Computed values

[HSE06+D3] Ba2SeO5 [Pnma]: calculated band gap = 4.8 eV
[Boltzmann equation in r2SCAN] Ba6 O8 Zr1 [Fm-3m]: relative coherence contribution to the lattice thermal conductivity at 300 K (BTE, r2SCAN) = 21.32 %, anisotropy factor κ_lat(max)/κ_lat(min) at T = 300 K from the BTE with the r2SCAN meta-GGA = 1.00, r2SCAN BTE phonon thermal conductivity κ_ph in the direction of poorest heat conduction at 300 K = 1.81 W m-1 K-1, ⟨Γ/ω⟩ (phonon BTE, r2SCAN, 300 K) = 6.31 %, direction-averaged lattice contribution to the thermal conductivity at 300 K from Boltzmann transport theory at the r2SCAN level = 1.81 W m-1 K-1, mean phonon thermal conductivity κ_ph at 300 K and 20 nm grain size calculated with the r2SCAN functional = 1.21 W m-1 K-1
[DFT-HSE06] adelite CaMg(AsO4)(OH), temperature: 300: BTE-calculated κ_latt in the direction of easiest heat flow at 300 K (DFT-HSE06) = 2.82 W m-1 K-1, Tr(κ_L)/3 of the isotope-pure crystal at 300 K from the phonon Boltzmann equation with HSE06 = 2.62 W m-1 K-1, proportion of heat-carrying phonon scattering due to 4-phonon interactions at 300 K (Peierls-Boltzmann equation, HSE06 hybrid functional) = 9.5 %, cutoff MFP giving half of the total lattice thermal conductivity at 300 K by the BTE with the HSE06 hybrid functional = 15.6 nm, a-axis lattice thermal conductivity at 300 K (BTE, HSE06) = 2.66 W m-1 K-1, BTE-calculated LTC along the b axis at 300 K using HSE06 = 2.29 W m-1 K-1
[HSEsol] MgTiN2 [R-3m]: heat of formation = -1.6 eV per atom
[vdW-DF-cx] HfGeTe [P4/nmm]: heat of formation = -0.7 eV per atom
[DFT-r2SCAN] double perovskite Sr2ZnUO6: largest principal value of the r2SCAN BTE lattice thermal conductivity tensor at 300 K = 2.75 W m-1 K-1
[DFT-r2SCAN] Sr2GeSe2S2 [Ama2]: density = 4.09 g/cm3, energy above the convex hull of competing phases = -18 meV atom⁻¹, E_coh per atom = 4.22 eV per atom
[DFT-r2SCAN] ordered ZrSe1.5S1.5 [Pm]: electronic part of the relative permittivity (ε_el) = 7.91
[DFT-r2SCAN] Nb2CuAl3 [R-3m], (11-23) surface: E_surf = 2.3 J/m2
[DFT-r2SCAN] Pt6AuSn [Fm-3m]: volume = 16 Å³ per atom
[r2SCAN+rVV10] Cd2ZnSe2S [Cmc21], (310) surface: E_surf = 0.5 J/m2
[Boltzmann equation in r2SCAN] Mg4Te3S [Pmm2]: relative coherence contribution to the lattice thermal conductivity at 300 K (BTE, r2SCAN) = 0.74 %, anisotropy factor κ_lat(max)/κ_lat(min) at T = 300 K from the BTE with the r2SCAN meta-GGA = 1.34, r2SCAN BTE phonon thermal conductivity κ_ph in the direction of poorest heat conduction at 300 K = 7.62 W m-1 K-1, ⟨Γ/ω⟩ (phonon BTE, r2SCAN, 300 K) = 0.90 %, orientationally averaged κ_lat at 300 K from r2SCAN = 8.55 W m-1 K-1
[the Wannier-Mott model (on r2SCAN's masses and permittivity)] Cd1 Ge1 In2 N4 [Pmn2_1] (remark: by the Wannier-Mott model): E_b (lowest singlet exciton, G0W0 QP levels) = 0.016 eV
[DFT-HSE06] Al1 Au1 S4 Zn2 [I-42m]: calculated minimum vertical gap between the valence and conduction bands = 2.49 eV, calculated E_g^SOC = 2.42 eV, density = 4.91 g/cm3, energy above the convex hull of competing phases = 67 meV atom⁻¹
[r2SCAN+rVV10] Ag2ZnSiS4 [I-4]: net magnetization = 0.0 μB/atom
[DFT-r2SCAN] Ag1 Cd1 Zr2 [P4mm]: ħω_p (r²SCAN) = 4.22 eV, r2SCAN square-wire resistivity ρ (w = 8 nm, T = 300 K) = 41.2 μΩ-cm, phonon contribution to the resistivity at 77 K (Ziman formula, r2SCAN meta-GGA) = 4.37 μΩ-cm, Drude relaxation time at 300 K (r2SCAN) = 11.7 fs, phonon-limited temperature coefficient of resistivity α (r2SCAN, 300 K) = 0.351 % per K, ratio of the largest to the smallest principal resistivity = 1.18
[DFT-r2SCAN] V1 W3 [Immm], (010) face: E_surf = 3.4 J/m2
[DFT-r2SCAN] 2H-tungsten ditelluride [P6_3/mmc]: calculated Kane parameter E_p for the transition across the lowest direct bandgap = 2.22 eV
[r2SCAN+rVV10] lithium metasilicate (Li2SiO3) [Cmc2_1]: net magnetization = 0.0 μB/atom
[DFT-r2SCAN] Ba3 O1 [P6_3/mcm]: spectral width of the transparent region above the lowest plasmon frequency = 0.00 eV, spectral width of the hyperbolic region = 0.00 eV, C* value in CIELAB colour space = 14, color coordinate L* = 62, a* (+ red, − green) = 8, yellowness (b*) = 12
[r2SCAN's bands fitted to HSE06's (with spin-orbit coupling)] Mg2AsN3 [Cmc21]: electronic band gap used (HSE06 hybrid functional, spin-orbit effects included) = 4.14 eV
[derived from AMSET without the carriers' screening of phonons (r2SCAN's bands fitted to HSE06's, with spin-orbit coupling), and from the phonons' Boltzmann equation (r2SCAN+rVV10)] Cl2 Na1 O4 Sb3 [Amm2]: ZT at optimal n-type doping (T = 300 K, calculated κ_L) = 0.0132
[DFT-r2SCAN] Hg2CdSeS2 [Cmc21]: ε_elec from r2SCAN = 8.91
[DFT-HSE06] Al2 Ge1 N4 Zn1 [Pmn2_1]: calculated minimum vertical gap between the valence and conduction bands = 4.47 eV
[Boltzmann equation in r2SCAN, with Si's mass set to 72.6] 9R perovskite barium metasilicate, temperature: 300, mass of: Si, mass: 72.6: coherence fraction κ_C/(κ_P + κ_C) at 300 K from r2SCAN BTE calculations with one element's mass modified = 14.56 %, four-phonon contribution to the total scattering rate of heat-carrying phonons at 300 K with one element's mass modified (BTE, r2SCAN) = 7.0 %, mean free path above which phonons carry half of the heat at 300 K (Boltzmann transport equation, r²SCAN, altered mass for one element) = 21.6 nm, a-axis lattice thermal conductivity κ_lat at 300 K with mass substitution on one element (r2SCAN, phonon BTE) = 2.91 W m-1 K-1, b-axis lattice thermal conductivity at 300 K (BTE, r2SCAN) with the atomic mass of one element changed = 2.91 W m-1 K-1, r²SCAN Boltzmann transport lattice thermal conductivity κ_lat along c at 300 K with an artificial mass for one element = 4.05 W m-1 K-1
[DFT-r2SCAN] Co1 Mo5 Ta6 [Immm]: volume = 16 Å³ per atom
[DFT-r2SCAN] Mg1 Na2 S4 Sn1 [I-4]: volume = 26 Å³ per atom
[DFT-r2SCAN] Al2 Sn3 Y2 [C2/m]: heat of formation = -0.5 eV per atom
[DFT-PBEsol] Pt2 Sn1 Y1 [P6_3/mmc]: G-modulus = 55 GPa, E = 146 GPa
[DFT-r2SCAN] Ni2 Rh1 [Immm], (001) face: E_surf = 2.3 J/m2
[G₀W₀@r2SCAN] B1 Si2 Ti6 [P-62m]: τ_e at 2 eV (G₀W₀) = 5.2 fs, inelastic mean free path of electrons at 2 eV from one-shot GW = 0.9 nm, inelastic mean free path of electrons at 5 eV from one-shot GW = 0.3 nm, τ_h at 2 eV (G₀W₀) = 4.2 fs, inelastic scattering length of holes at 2 eV in the G0W0 approximation = 0.7 nm
[DFT-r2SCAN] tristrontium aluminate (Sr3Al2O6) [R-3c]: heat of formation = -3.2 eV per atom [measured: Sr3Al2O6 (Pa-3): formation enthalpy = -844.79 kcal/mol (298 K)]